Simulation summary

formula	symmetry	system	method	remark	result
BeSiAs2	P-42c	(102) facet	r2SCAN	may be polar	E_surf 1.07 J/m^2
Li6C3Cl2	Pbca	-	HSE06	-	computed minimum direct band gap 3.19 eV; ρ_calc 1.62 g/cm³; energy above the convex hull of competing phases 51 meV per atom
BaBi2O6	P-31m	-	r2SCAN+rVV10	-	V/N 17.3 Å^3/atom
SrGd2ThAs4	P2/c	temperature: 300	r2SCAN+rVV10	-	r2SCAN BTE 4ph share of heat-carrying phonon scattering at T = 300 K 6.6 %; r2SCAN BTE mean free path Λ_50 at 50% thermal conductivity accumulation at 300 K 49.8 nm